First-principles data

VO in P4/nmm, #129, (001) face, 17.9 Å thick film
functional: PBEsol+U
remark: doubtful: it includes the strain energy of another functional's geometry
surface energy: 1.4 J/m2

PdNi₃Ti₄Hf₄ in Pm, #6
functional: HSE06
remark: doubtful: it includes the strain energy of another functional's geometry
E_form: -0.4 eV per atom

Ga₄CuRh₃ in I4/mmm, #139
functional: PBEsol
DOS within ~0.2 eV of EF: 0.304 states/eV per atom
isotropic shear modulus μ (Hill approximation): 60.85 GPa
E_VRH: 163.9 GPa
C11: 254.3 GPa
C12: 127.7 GPa
C13: 157.3 GPa

IrCo4Pt in C2
functional: r2SCAN
net spin moment: 1.3 μ_B/atom